Computed values

an isolated pair of neutral C and Mo atoms, lowest electronic state found, relative to the separate atoms by scalar-relativistic Hartree-Fock (remark: not checked against measurements) -> pair potential V(r) at r = 0.4 Å 1008.2 eV, pair potential V(r) at r = 0.45 Å 730.1 eV, pair potential V(r) at r = 0.5 Å 542.5 eV, pair potential V(r) at r = 0.6 Å 314.2 eV, pair potential V(r) at r = 0.7 Å 184.6 eV, pair potential V(r) at r = 0.8 Å 107.5 eV
H interstitial in amorphous In-Ga-O (In:Ga = 3:1), number of atoms: 180, sample index: 2, Fermi level: CBM, reference: ½H2 by r2SCAN meta-GGA (remark: a learned potential made the glass; the activation energy is too high, to judge by measurements) -> E_form,min + E_mig (long-range), charge +1 -0.23 eV
F-43m 3C-SiC with 0.926% Bi occupancy of the Si site (4.5×10²⁰ cm⁻³), neutral dopants in a periodic supercell, undoped r2SCAN lattice parameters, without SOC by r2SCAN meta-GGA (remark: not checked against measurements) -> EF relative to the CB edge (undoped host, rigid bands, equal number of added electrons) 0.305 eV, rigid-band density of states at the Fermi level of the undoped host at the same electron concentration 2.3e+21 per eV per cm³
loss of one B atom from adsorbed BBB to the Ru(10-15) surface, leaving B2* and B* by harmonic transition-state theory on optB88-vdW//rev-vdW-DF2 (remark: the same calculation in rev-vdW-DF2 missed its lab check on barriers) -> log10(k1/s⁻¹), forward step, T = 200 °C 5.9, log10(k1/s⁻¹), forward step, T = 300 °C 7.1, log10(k1/s⁻¹), forward step, T = 400 °C 7.9, log10 of the backward rate constant in site⁻¹ s⁻¹ at 300 °C and unit coverages 8.9
a-Si3N4 slab terminated by NH2 (4.3 nm⁻²) and NH (4.3 nm⁻²), tetrakis(dimethylamido)hafnium adsorbed on a full inhibitor layer of acetylacetone (enol) (bound by Hacac + NH2* → C5H7O2* + NH3; 3.4 per nm²), 1.16 nm² periodic slab, gas held at 10 Pa by transition-state theory on optB88-vdW//r2SCAN+rVV10 (remark: not checked against measurements; one patch of a glass that a learned potential made; the slab has a lower form; with estimated vibrations) -> log10(θ) at adsorption-desorption equilibrium for the intact molecule, 250 °C, reactions ignored -8.8
transition state 1 of the GeH2(OH)-SnH3 + OH⁻ reaction in water (Ge–Sn scission, cluster model of GeSn), 3 further explicit waters, etchant at 1 mol/L, direct path with no adduct; at this point: Ge-O forms, Ge-Sn breaks and H transfer by B3LYP-D4/C-PCM -> Ge(central)–Sn(leaving) bond length 2.687 Å, imaginary frequency magnitude 154 cm-1, Ge···O distance for the bond being formed 2.457 Å, angle of the bond being formed to the leaving-group bond 178 degrees
uncovered (111) face of copper, surface Cu atom (bonded to 9 Cu, and to 2 C of the adsorbate; 0.1 Å above the adsorbate-free surface's top heavy atom; one of 2 alike) beside intact adsorbed CpH, 1.14 nm⁻² coverage by r2SCAN+rVV10 -> Cu-Cu bond length (min) 2.50 Å, largest bonded Cu–Cu distance 2.62 Å, shortest Cu–C bond length to the adsorbate 2.19 Å, longest Cu–C bond length to the adsorbate 2.31 Å
decomposition of chemisorbed or physisorbed IrH(CO)3 to surface-bound Ir(CO)3 and H on Al/Ir-terminated IrAl(110) by RPBE//rev-vdW-DF2 -> barrier height from the adsorbed reactant to the transition state 0.03 eV